When a (111)-oriented spinel Ir$_2$CuS$_4$ surface (terminated by Cu over 3 S) is calculated with r²SCAN, the WF is 5.6 eV.
We ran r²SCAN on a (0001)-oriented Rh$_3$GdB$_2$ surface (space group P6/mmm, hexagonal) (terminated by half a plane of Rh over GdB$_2$) and found that its WF is 4.1 eV.